DFT results

HgTe₃Zn₂ (space group Cc) by r2SCAN -> r2SCAN high-frequency relative permittivity 9.32
AsPSr₂Zn (space group Cmc2₁) by r2SCAN -> r2SCAN high-frequency relative permittivity 8.69